First-principles data

SrCd5Se6 (strontium cadmium selenide) [C2/m] / r²SCAN / avg. distance from Cd to its 6 NNs 2.869 Å
ZnCd2C3N6 [C2/m] / r²SCAN / avg. distance from Cd to its 6 NNs 2.364 Å / avg. distance from Zn to its 6 NNs 2.194 Å